Computed values

According to HSE06 level and multiphonon plus radiative capture, with detailed balance, the carbon–silicon defect pair in the Al18Ga18N36 lattice has a temperature of the DLTS peak maximum of 295 K.
According to HSE06 level and multiphonon plus radiative capture, with detailed balance, the C impurity in Al10Ga26N36 has a temperature of the DLTS peak maximum of 514 K.